First-principles data

Compound  Symmetry  System  Functional  Result
SnGeO4  Pmn21  -2% uniaxial strain along [100]  rigid-ion Morse (force field)  E(ε) − E(0) 4.958 meV/atom; σ_uniaxial (tensile > 0) -7.566 GPa
AlGaTi₂  Cmmm, no. 65  (100)-plane biaxial strain: +1.5%, cell clamped out of plane  PET-OMat-S (machine-learned potential)  E(ε) − E(0) 5.602 meV/atom; ⟨σ_∥⟩ (tension positive) 3.635 GPa
B2 FeCo  Pm3̄m, no. 221  +3% [111] uniaxial strain, lateral dimensions fixed  PET-OMat-S (machine-learned potential)  E(ε) − E(0) 10.27 meV/atom; σ_uniaxial (tensile > 0) 9.160 GPa
Cu₅Au₃Sb₈  P3̄m1, no. 164  (0001) plane strained biaxially by -1%  MACE-MPA-0 (machine-learned potential)  E(ε) − E(0) 1.499 meV/atom; ⟨σ_∥⟩ (tension positive) -1.095 GPa